Task: estimate the r2SCAN+rVV10 result for K2AgGeCl5 (Cmc21).
Answer: field gradient Vzz (Ag) 8.07 ×10²¹ V/m², field gradient's asymmetry (Ag) 0.48, field gradient Vzz (Ge) -6.77 ×10²¹ V/m², field gradient's asymmetry (Ge) 0.75, quadrupole coupling size (Ge) 32.1 MHz and highest NQR line (Ge) 5.09 MHz

Task: estimate the r2SCAN result for K2Na2Eu4Nb2O13 (C2/c, no. 15).
Answer: field gradient Vzz (K) 1.37 ×10²¹ V/m², field gradient's asymmetry (K) 0.67, quadrupole coupling size (K) 1.99 MHz, highest NQR line (K) 1.07 MHz, field gradient Vzz (Na) 0.72 ×10²¹ V/m² and field gradient's asymmetry (Na) 0.23

Task: estimate the r2SCAN result for Cr2Ir intermetallic (Fd-3m, no. 227).
Answer: field gradient Vzz (Cr) -6.43 ×10²¹ V/m², field gradient's asymmetry (Cr) 0.00, quadrupole coupling size (Cr) 23.3 MHz, highest NQR line (Cr) 11.7 MHz and field gradient Vzz (Ir) 0.00 ×10²¹ V/m²

Q: What does r2SCAN give for yttrium palladium copper germanide (Y2Pd3CuGe4) (P-4m2, no. 115)?
A: The field gradient Vzz (Y) is 3.64 ×10²¹ V/m², the field gradient's asymmetry (Y) is 0.12 and the field gradient Vzz (Cu) is -0.02 ×10²¹ V/m².

Q: What does r2SCAN+rVV10 give for Y4TeSe3 (P6_3/mmc, no. 194)?
A: The field gradient Vzz (Te) is 8.12 ×10²¹ V/m² and the field gradient's asymmetry (Te) is 0.00.

Task: estimate the r2SCAN+rVV10 result for C4H8N3O3P (P2_1, no. 4).
Answer: field gradient Vzz (P) 3.93 ×10²¹ V/m² and field gradient's asymmetry (P) 0.11

Task: estimate the r2SCAN result for K3OsO4(OH)2 (P21/m).
Answer: field gradient Vzz (H) 3.85 ×10²¹ V/m², field gradient's asymmetry (H) 0.05, quadrupole coupling size (H) 0.266 MHz and highest NQR line (H) 0.203 MHz

Q: What does r2SCAN+rVV10 give for platinum telluride (PtTe) (P4_2/mmc, no. 131)?
A: The field gradient Vzz (Te) is 12.6 ×10²¹ V/m² and the field gradient's asymmetry (Te) is 0.00.

Task: estimate the r2SCAN result for BaAuZn intermetallic (C2/m, no. 12).
Answer: field gradient Vzz (Ba) 3.53 ×10²¹ V/m², field gradient's asymmetry (Ba) 0.40, quadrupole coupling size (Ba) 20.1 MHz, highest NQR line (Ba) 10.3 MHz, field gradient Vzz (Zn) 3.86 ×10²¹ V/m² and field gradient's asymmetry (Zn) 0.06

Q: What does r2SCAN give for LaYGa2 intermetallic (Amm2, no. 38)?
A: The field gradient Vzz (La) is -2.80 ×10²¹ V/m², the field gradient's asymmetry (La) is 0.76, the quadrupole coupling size (La) is 13.9 MHz, the highest NQR line (La) is 2.80 MHz, the field gradient Vzz (Y) is -2.10 ×10²¹ V/m² and the field gradient's asymmetry (Y) is 0.40.

Task: estimate the r2SCAN result for V4GaGeN2 (P-6m2).
Answer: field gradient Vzz (Ga) -14.2 ×10²¹ V/m², field gradient's asymmetry (Ga) 0.00, quadrupole coupling size (Ga) 58.8 MHz, highest NQR line (Ga) 29.4 MHz, field gradient Vzz (Ge) -19.0 ×10²¹ V/m² and field gradient's asymmetry (Ge) 0.00

Q: What does r2SCAN+rVV10 give for Ge8Te7Se (R3m)?
A: The field gradient Vzz (Se) is -7.73 ×10²¹ V/m² and the field gradient's asymmetry (Se) is 0.00.

Task: estimate the r2SCAN+rVV10 result for Sr4SbTe2Br (I4/mmm, no. 139).
Answer: field gradient Vzz (Sb) -5.38 ×10²¹ V/m², field gradient's asymmetry (Sb) 0.00, quadrupole coupling size (Sb) 70.7 MHz, highest NQR line (Sb) 21.2 MHz, field gradient Vzz (Te) 1.69 ×10²¹ V/m² and field gradient's asymmetry (Te) 0.00

Task: estimate the r2SCAN+rVV10 result for Rb8Sb2Se (Immm).
Answer: field gradient Vzz (Sb) -5.72 ×10²¹ V/m², field gradient's asymmetry (Sb) 0.39, quadrupole coupling size (Sb) 75.1 MHz, highest NQR line (Sb) 21.9 MHz, field gradient Vzz (Se) 6.90 ×10²¹ V/m² and field gradient's asymmetry (Se) 0.11

Q: What does r2SCAN+U give for SrNi2TeO6 (R3, no. 146)?
A: The field gradient Vzz (Sr) is 9.51 ×10²¹ V/m², the field gradient's asymmetry (Sr) is 0.00, the quadrupole coupling size (Sr) is 70.2 MHz, the highest NQR line (Sr) is 11.7 MHz, the field gradient Vzz (Te) is -0.38 ×10²¹ V/m² and the field gradient's asymmetry (Te) is 0.10.

Task: estimate the r2SCAN result for lanthanum rhodium oxide (LaRh4O8) (C2/m, no. 12).
Answer: field gradient Vzz (La) -25.7 ×10²¹ V/m², field gradient's asymmetry (La) 0.15, quadrupole coupling size (La) 128 MHz and highest NQR line (La) 27.3 MHz

Q: What does r2SCAN give for ruthenium aluminum silicide (Ru5Al4Si) (P4/mmm, no. 123)?
A: The field gradient Vzz (Si) is -0.64 ×10²¹ V/m² and the field gradient's asymmetry (Si) is 0.00.

Q: What does r2SCAN give for sodium lead osmium oxide (NaPb2OsO6) (P2_1/c, no. 14)?
A: The field gradient Vzz (Na) is 0.48 ×10²¹ V/m², the field gradient's asymmetry (Na) is 0.96, the quadrupole coupling size (Na) is 1.20 MHz, the highest NQR line (Na) is 0.684 MHz, the field gradient Vzz (Pb) is -10.5 ×10²¹ V/m² and the field gradient's asymmetry (Pb) is 0.61.

Task: estimate the r2SCAN result for Ag5SeO6 (C2/m, no. 12).
Answer: field gradient Vzz (Se) -4.65 ×10²¹ V/m² and field gradient's asymmetry (Se) 0.15

Q: What does r2SCAN give for CoNi9Rh2 (P4/mmm)?
A: The field gradient Vzz (Co) is 4.90 ×10²¹ V/m², the field gradient's asymmetry (Co) is 0.00, the quadrupole coupling size (Co) is 49.8 MHz, the highest NQR line (Co) is 10.7 MHz, the field gradient Vzz (Rh) is -0.41 ×10²¹ V/m² and the field gradient's asymmetry (Rh) is 0.00.

Q: What does r2SCAN give for NbCo2Rh intermetallic (P4/mmm, no. 123)?
A: The field gradient Vzz (Nb) is 0.45 ×10²¹ V/m², the field gradient's asymmetry (Nb) is 0.00, the quadrupole coupling size (Nb) is 3.50 MHz, the highest NQR line (Nb) is 0.583 MHz, the field gradient Vzz (Co) is 4.30 ×10²¹ V/m² and the field gradient's asymmetry (Co) is 0.47.

Q: What does r2SCAN give for NiRh4ZnGa2 intermetallic (P4/mmm, no. 123)?
A: The field gradient Vzz (Zn) is -0.10 ×10²¹ V/m², the field gradient's asymmetry (Zn) is 0.00, the quadrupole coupling size (Zn) is 0.287 MHz and the highest NQR line (Zn) is 0.086 MHz.

Task: estimate the r2SCAN+rVV10 result for Rb3Ta2AsS11 (Cc, no. 9).
Answer: field gradient Vzz (As) -19.2 ×10²¹ V/m², field gradient's asymmetry (As) 0.42, quadrupole coupling size (As) 145 MHz and highest NQR line (As) 74.4 MHz

Q: What does r2SCAN give for strontium scandium sulfide (SrSc2S3) (P-3m1, no. 164)?
A: The field gradient Vzz (Sr) is -3.79 ×10²¹ V/m², the field gradient's asymmetry (Sr) is 0.00, the quadrupole coupling size (Sr) is 27.9 MHz, the highest NQR line (Sr) is 4.65 MHz, the field gradient Vzz (Sc) is 0.25 ×10²¹ V/m² and the field gradient's asymmetry (Sc) is 0.00.